Computed values

1. SnZrS3Se [C2/m], antimony substitutional on tin (next to 4 S and 2 Se), 1/4 substitution: mBEEF (remark: doubtful: it includes the strain energy of another functional's geometry) ΔE_sub 0.50 eV
2. Al6Ga2Fe, (10-10)-oriented film, thickness ≈ 12 Å, indices referred to the ordered cell, Tl substituted for the outermost Al: r²SCAN density of states within about 0.2 eV of the Fermi energy 0.362 states/eV per atom, degree of spin polarisation around EF -12.35 %, maximum local spin moment 1.152 μ_B
3. NaF3 [R-3m]: vdW-DF2 formation enthalpy -1.68 eV per atom
4. InIr2Nb2 (100) surface [P4/mbm], thickness t = 3.8 Å: HSE06 calculated bandgap 0.00 eV
5. ordered Cd0.5Hg0.5S [R-3m], gold substitutional on mercury, 1/7 substitution: LDA calculated max. energy gap near EF 0.506 eV, calculated gap between the highest occupied and lowest unoccupied levels 0.000 eV
6. Ga3Al2As4Sb [Cm], (010) surface, 4.1 Å film: HSE12s ionization potential 5.75 eV
7. Al2GaSc3N6 [Pm], neutral antisite scandium on the aluminum sublattice (site 2 of 2), relative to the pure elements, supercell of 24 atoms: PBEsol E_f -1.47 eV
8. Chevrel-phase Mo3Te4, bismuth substitutional on molybdenum, 1/12 substitution: vdW-DF2 (remark: doubtful: it includes the strain energy of another functional's geometry) ΔE_sub 2.28 eV
9. Rb2TcBr2I4 [C2/m], (001) surface, 12.6 Å film: MACE-MPA-0 (machine-learned potential) γ_surf 0.03 J m⁻²
10. Al7P4Sb3 [R3], neutral vacancy on the antimony sublattice, cell size N_atoms = 42: LDA (remark: doubtful: the moment doesn't fit the electron count, so bands are partly filled on this k-mesh) M_tot per cell 0.504 μ_B, maximum local spin moment 0.124 μ_B
11. Sn4S7O [R3m]: MN15 (remark: doubtful: it includes the strain energy of another functional's geometry) enthalpy of mixing ΔH_mix from the Fd-3m end members SnS2 and SnO2 29.04 meV atom⁻¹
12. CaZr2Pd9 [P4/mmm]: r²SCAN lattice parameter a 4.018 Å, unit cell dimension c 12.15 Å